{"formula": "amorphous In-Ga-Zn oxide (In:Ga:Zn = 3:2:1)", "case": "Ga atom (bonded to 5 O; 3.16 Å from the defect) at an O vacancy (charge 0; the missing O was bonded to 1 In, 1 Ga and 2 Zn; nearest metals Ga at 1.7 Å, Zn at 2.0 Å, In at 2.4 Å, Zn at 2.5 Å and Ga at 3.2 Å)", "xc": "DFT (r2SCAN)", "remark": "not checked against measurements; a learned potential made the glass; with the core hole its sign may differ", "initial-state Ga 1s binding-energy shift (relative to its element's mean in the defect-free film) [eV]": 0.03, "initial-state Ga 1s binding-energy shift (relative to the same atom without the defect) [eV]": 0.14}
{"formula": "monoclinic hafnia", "case": "In–C defect pair (In_Hf–C_O), charge 0, spin 1/2, on the O site with 3 Hf at a mean 2.08 Å, about C1 symmetry, nucleus: O with 4 Hf at 2.12 to 2.26 Å, 2.64 Å from the atom with the most spin", "xc": "DD-PBE0 on HSE06 geometries", "isotropic ¹⁷O hyperfine coupling a [MHz]": -11.3, "axial ¹⁷O hyperfine coupling b (A∥ = a + 2b) [MHz]": -3.14, "quadrupole coupling eQVzz/h of ¹⁷O [MHz]": -0.85, "net spin on the atom (in its Voronoi cell) [electrons]": 0.022}